Calculated properties

* Na5Sr3 (space group P4/mmm): DFT-r2SCAN electrons outside the atoms per formula unit 0.23
* Ba2CoSbO6 (space group C2/m): r2SCAN+U shifted to the HSE06 gap calculated onset above band gap 0.12 eV, onset of direct absorption at 10 per μm 3.29 eV, direct absorption at 589 nm 0.00 per μm, efficiency of an ideal solar cell 0.5 μm thick by direct absorption 7.5 %